Formula, Space group, Theory, Result
LiNaO3Ti, "C2/m, No. 12", HSE06 hybrid DFT, ΔE_f -2.6 eV atom⁻¹
antiperovskite Mn3RhN, Pm-3m, r2SCAN meta-GGA, largest site-resolved magnetic moment 3.17 Bohr magnetons; magnetization 0.00 T; magnitude of the spin polarization at the Fermi level 0.0 %; energy gain of the FM state over the most stable alternative spin configuration -193 meV per magnetic atom
Li3MgBi2, I-42d, r2SCAN meta-GGA, mass density 5.30 g/cc; signed distance to the hull of all other phases (positive above) 200 meV atom⁻¹; D(E_F) 0.45 per eV per atom
H4SrZn, "P2_1/m, No. 11", DFT (PBEsol), mass density 3.81 g/cc